DFT results

The reaction Si-O + H2 → Si-H + H-O of one molecule with one Si-O bond in amorphous-phase Si₂N₂O (at one 1.68 Å bond picked for a low product, with the attacked Si bonded to 3 O and 1 N, and the leaving O to 2 Si at an angle of 89° to the bond, before the molecule comes) was studied in r2SCAN+rVV10 (remark: a learned potential made the glass), where its partial charge of the attacked silicon from Bader analysis equals 3.18 e and its Bader charge of the leaving oxygen equals -1.63 e. the reaction Zn(C2H5)Cl* → ZnCl* + C2H5* on Ni(111) was studied in harmonic transition-state theory on rev-vdW-DF2 (remark: this method missed its lab check on barriers; only an estimate, as no saddle converged; a reactant or product has no intact minimum), where its log₁₀(k_−1/s⁻¹), reverse step, per site with θ = 1 for each reacting adsorbate, T = 300 °C equals 6.7. Al vacancy diffusion along the Σ3(112)[11̄0] symmetric tilt grain boundary in CsCl-type RhAl was studied in RPBE (remark: not checked against measurements), where its migration energy along [11̄0] equals 1.58 eV, its migration energy along [111̄] equals 2.06 eV, its lowest-direction migration energy relative to bulk equals -0.37 eV and its migration barrier in the easiest direction minus the bulk's, plus the segregation energy equals -0.16 eV. Within PBEsol, the band of the C-C stretch of CH bonded to two C and Hf (mixed with the bend of CH bonded to two C and Hf; C-C stretch of CH3 bonded to C; the 3rd highest in wavenumber of 3 such; one mode per cell) at the reacting site after the step N-H* + Hf(MeCp)2Me(OMe) → N-Hf(MeCp)2(OMe)* + CH4 on β-Si₃N₄(0001) with surface densities of 6.0 nm⁻² for NH₂ and 6.0 nm⁻² for NH (1.5 nm² cell) (remark: the product may have lower forms) is found to have a d_avg of the bonds involved in the stretching mode of 1.418 Å.